| Formula | Symmetry | System | Theory | Remark | Result |
|---|---|---|---|---|---|
| reaction Ni(EtCp)2* → Ni(EtCp)* + (EtCp)* on Al/Ni-terminated NiAl(110) precovered with 21.9 Ni per nm² | - | supercell area of 1.64 nm² | RPBE//rev-vdW-DF2 | the program warned about an electronic state; may include the slab's own magnetism; the path may rise further; only an estimate, as no saddle converged | barrier height from the adsorbed reactant to the transition state 1.46 eV |
| wurtzite ZnO with Cd on 8.33% of the cation sites | - | (0001) film at -2% biaxial strain, one quasi-random Zn44Cd4O48 cell | LDA | not checked against measurements | static k value perpendicular to the c-axis at fixed strain 9.71; κ33 (static, fixed strain) 10.26 |
| amorphous indium zinc oxide with an atomic In:Zn ratio of 1:3 | - | In atom (bonded to 6 O; 3.77 Å from the defect) at an O vacancy with one H 3.7 Å away (charge -1; as H on metal; the missing O was bonded to 4 Zn; the metals nearest to the vacant site are Zn at 1.3 Å, Zn at 1.7 Å, Zn at 1.7 Å, Zn at 2.8 Å and In at 3.3 Å) | LAK on r²SCAN geometries | such values missed their lab check, which had only other elements; a learned potential made the glass; it may ionize in a larger cell; metals trap two of the electrons, and in HSE06 such forms are almost never as stable as charge +1; includes a lasting rearrangement of the glass | nuclear quadrupole interaction constant C_Q(¹¹⁵In) -123 MHz |
| cubic copper | Fm-3m | decohesion at a (100) layer of hafnium atoms substituting for copper, 3.92 Hf atoms/nm² (1 per 4 primitive in-plane cells), charge-neutral supercell, cleavage plane between atomic layers 1.79 Å apart, Hf in the crystal prior to cleavage | r2SCAN | - | Hf Bader charge 1.48 e; d_min(Hf-Cu) 2.527 Å; expansion perpendicular to the sheet 0.34 Å |
| a free-standing (111) film of 6 cation layers cut from cubic (fluorite, Fm-3m) CeO2 | - | 1×2 cell, bare, doped with 2 Y for Ce and 1 O vacancy per 102 Å² cell, dopants in the second cation layer | LDA on r²SCAN+rVV10 geometries | not checked against measurements | solution energy (taking up bixbyite Y2O3 and giving off fluorite CeO2) 0.266 eV per Y; doping-induced shift of the dopant-side vacuum level relative to the far-side vacuum level -0.37 eV |
| clean β-Si3N4(0001) surface | - | surface Si atom (bonded to 3 N, and to F of the adsorbate; 0.3 Å below the adsorbate-free surface's top heavy atom; one of 3 alike) beside the adsorbed product of the step WF5* → WF4* + F* (earlier: WF6 dissociates at its bond to F), θ = 0.67 nm⁻² | r²SCAN on r²SCAN+rVV10 geometries | the surface is metastable, as it has a lower form; the product may have lower forms | Si Bader charge (ground state) 3.11 e; Si Bader charge (core-hole state, incl. hole charge) 3.10 e; initial-state Si 2p3/2 CLS range over like atoms (max − min) 0.43 eV |
| low quartz (silicon dioxide) | - | complex formed by C on the O site and C on the Si site, energetically preferred configuration in each charge state | HSE06 | depends on the cell's size; not checked against measurements | ΔEf (q = 0) at a hydrostatic volume change ΔV/V0 = -1.5% -41 meV; ΔEf (q = 0) at a hydrostatic volume change ΔV/V0 = +1.5% 58 meV; change in defect formation energy at -2% biaxial strain in the (001) plane for charge state 0 -249 meV; change in defect formation energy at +2% biaxial strain in the (001) plane for charge state 0 387 meV; formation energy at -1% strain under [100] uniaxial stress relative to the unstrained crystal, charge state 0, energetically most favourable orientation -116 meV; formation energy at +1% strain under [100] uniaxial stress relative to the unstrained crystal, charge state 0, energetically most favourable orientation 29 meV |
| zinc-blende SiGe | F-43m | P on Ge's site next to Sb on Si's site, an ordered alloy, charge +1, spin 1/2, about C3v symmetry, nucleus: Sb with 3 Ge at 2.61 Å and 1 P at 2.76 Å, part of the defect, 2.76 Å from the atom with the most spin | HSE06 | the isotropic part lacks core polarization | isotropic ¹²¹Sb hyperfine coupling constant 3036 MHz; axial component (A∥ − A_iso)/2 of the antimony-121 hyperfine tensor 125 MHz |
| Si(CH2SiH3)(OH)2-NHSiH3 + 2 HF reaction (aqueous, Si-N cleavage, SiCN cluster model) | - | associative mechanism, 3 additional explicit waters, preformed etchant complex at 1 mol/L | ωB97M-V/C-PCM//B3LYP-D4 | this method missed its lab check | G_rel of the reactant complex (RC) at 25 °C, with the infinitely separated reactants set to zero 21.6 kJ/mol; activation free energy from the separated reactants to the first transition state (Si–F bond formation) at 25 °C 44.6 kJ/mol; relative Gibbs energy of the intermediate adduct (25 °C, separated reactants taken as zero) 2.8 kJ/mol; free energy of the second transition state (Si–N bond breaking) relative to the isolated reactants at 25 °C 2.9 kJ/mol; ΔG of the product complex vs. separated reactants (25 °C) -44.5 kJ/mol |
| diamond-cubic germanium | Fd-3m | S on a lattice site, +2 charge state, 1 × 10²⁰ defects per cm³, excluding phonon scattering by free carriers | HSE06 (partly with r²SCAN force constants) + T-matrix and Boltzmann transport | the same calculation in r2SCAN missed its lab check on dopants that give free carriers; from a small supercell, whose images affect the defect strongly | 300 K lattice thermal conductivity with phonon MFPs boundary-limited to 20 nm 7.48 W/(m K); 300 K lattice thermal conductivity with phonon MFPs boundary-limited to 100 nm 15.4 W/(m K); 300 K lattice thermal conductivity with phonon MFPs boundary-limited to 1000 nm 27.9 W/(m K) |
| monoclinic HfO2(010) film with W(110) top and bottom electrodes and 5.6 × 10¹⁴ cm⁻² of extra oxygen | - | added Si atom (bonded to 3 O at 1.64 to 1.73 Å and 1 W at 2.68 Å; 2.0 Å into the monoclinic HfO2(010) from the electrode's outer plane) at Si on Hf's site (2.0 Å into the monoclinic HfO2(010) from the electrode's outer plane) in a stack | LAK ΔSCF on r²SCAN geometries | atoms' shifts narrowly missed their lab check; one small model of the interface; includes a wider rearrangement of the stack; the oxide's binding energies are probably too high | Fermi-level-referenced Si 2p binding energy (calibrated with one measured line) 101.63 eV |
| vacant O site near the boundary between non-crystalline HfO2 and non-crystalline Al2O3 | - | 3-coordinated site (all Hf) in amorphous HfO2, 4.1 Å away from interface 1 | TASK | one site in one model; not converged with the cell's size; a lower structure may be missing; the same calculation in HSE06 missed its lab check | effective Hubbard correlation energy U of the defect at charge +1 0.43 eV |
| ZB gallium(III) arsenide | - | complex formed by Mg on the Ga site and an As vacancy defect, energetically preferred configuration in each charge state | r2SCAN | the spin is unsure | relaxation volume for q = -2, EF at the VBM -19.9 Å^3; relaxation volume of the defect with charge -2, electron chemical potential at the CBM -55.3 Å^3; lower bound over defect orientations of the formation energy change per unit tensile biaxial strain in the (001) plane, charge -2, Fermi level at VBM 38 meV/%; upper bound over defect orientations of the formation energy change per unit tensile biaxial strain in the (001) plane, charge -2, Fermi level at VBM 232 meV/%; strain derivative of the defect formation energy for uniaxial stress along [110] (tensile strain positive), charge state -2, EF at the VBM, minimum over defect orientations -13 meV/%; maximum strain derivative of the defect formation energy over orientations, uniaxial tension along [110], charge state -2, Fermi level at the VBM 136 meV/% |
| interstitial H in amorphous In-Al-Zn oxide (In:Al:Zn = 3:1:2) | - | 154-atom sample no. 4 | DD-PBE0 | a learned potential made the glass; the activation energy is too high, to judge by measurements on In-Ga-Zn oxides | macroscopic migration barrier, highest saddle on the easiest long-range path minus deepest-site energy, q = +1 1.36 eV |
| MgZn3Se4 | P-43m | interstitial Fe, an ordered alloy | r2SCAN | a lower state may be missing | number of unpaired electrons (q = +3) 5; number of unpaired electrons (q = +2) 4; number of unpaired electrons (q = +1) 3; number of unpaired electrons (q = 0) 2; local magnetic moment on the Fe atom in charge state +3, within its PAW sphere 3.61 Bohr magnetons; local magnetic moment on the Fe atom in charge state +2, within its PAW sphere 3.34 Bohr magnetons |
| Cl on O's site in amorphous In-Ga oxide (In:Ga = 1:1) | - | at an O site originally bonded to Ga at 2.02 Å, In at 2.09 Å, In at 2.17 Å, In at 2.33 Å | r2SCAN | a learned potential made the glass; not checked against measurements; one site in one model | Fermi level, counted upwards from the conduction band minimum, at which the ion takes two electrons and parts into a neutral O vacancy and a distant ion (charge +1) 0.27 eV |